Computed values

## RaGe₇N₁₀ in No. 7
G0W0 with spin-orbit coupling results
calculated band gap: 4.1 eV

## zinc azide in No. 5
r2SCAN results
bulk modulus: 20 GPa

## ZrTi₂C₂ in No. 166
r2SCAN results
magnetic moment: 0.0 μB per atom

## V3O5 in P2/c, neutral V vacancy
r2SCAN+U results
change of the net moment by a vacancy: -5 μB

## rock-salt MnTe in Fm-3m
r2SCAN results
magnetic moment: 0.0 μB per atom

## CuAu-ordered GaAlAs2 in P-4m2, (100) surface
r2SCAN results
surface energy: 0.8 J/m²

## ordered Sn₀.₇₅Ge₀.₂₅O₂ in No. 71, interstitial H atom (Hᵢ)
r2SCAN, against HSE06's band edges results
formation energy of interstitial H⁺ at the valence-band top, from H2 gas: -1.85 eV

## Ba₈Nb₇O₂₄ in No. 156
r2SCAN, with faces that a learned potential relaxed and DFT didn't results
formation energy of a 5 nm particle, from slabs that a learned potential relaxed and DFT didn't: -3.028 eV per atom

## (10-12) Zr₃C₂N surface in No. 164
r2SCAN results
remark: on (10−12), O next to Zr, H to C
energy of H2O's fragments side by side in r2SCAN: -1.41 eV

## LiHf₃₆Sn₁₈P₁₇ in No. 164
r2SCAN results
shear modulus: 30 GPa
Young's modulus: 84 GPa

## AgZn₂InTe₄ in No. 121
r2SCAN+rVV10, without spin-orbit coupling, over all directions results
electron effective mass: 0.10 electron masses

## AgCuCdSiSe₄ in No. 7, neutral Cu-site vacancy (V(Cu)), Cu-rich regime
r2SCAN results
formation energy: 0.2 eV

## lithiotantite (LiTa₃O₈)
r2SCAN results
density: 8.20 g/cm³
energy above competing phases: -11 meV/atom
cohesive energy: 7.06 eV/atom

## MoAlB MAB phase in Cmcm, (010) surface
r2SCAN results
adsorption energy of O by r2SCAN: -1.69 eV
adsorption energy of N by r2SCAN: -1.34 eV
adsorption energy of N less that of O by r2SCAN: 0.351 eV

## ScAsSe in No. 62
r2SCAN results
energy of the cheapest swap of two unlike atoms: 3.53 eV

## (011) Tm₂Ir₂Cu surface in No. 71
r2SCAN results
surface energy: 1.7 J/m²

## η-phase (Nb₃Ni₂Si)
PBEsol results
volume: 14 Å³ per atom

## Heusler Ru₂NbAl
r2SCAN results
shear modulus: 135 GPa
Young's modulus: 342 GPa

## CrTiTe₄ in No. 12
r2SCAN+rVV10 results
exfoliation energy without the dispersion term: 5.5 meV/Å²

## RhCd₈Sn₇Sb₈As₈ in No. 1
r2SCAN+rVV10 results
magnetic moment: 0.0 μB per atom

## calcite LuBO3 in R-3c, (11-26) surface
r2SCAN results
surface energy: 1.1 J/m²

## (11-21) Sc₃CuAl₃Si₂ surface in No. 189
the study of adsorption in HSE06+D4 (starting from r2SCAN's structures) results
remark: on one of two sides that nearly tie
adsorption energy of H by HSE06+D4: -0.81 eV
adsorption energy of H less that of CH3 by HSE06+D4: -0.47 eV

## (13-41) ordered W₀.₈₇₅Mo₀.₁₂₅ surface in No. 166
r2SCAN results
surface energy: 3.8 J/m²

## LuScN₂ in No. 166
r2SCAN results
density: 8.31 g/cm³
energy above competing phases: 25 meV/atom
cohesive energy: 6.56 eV/atom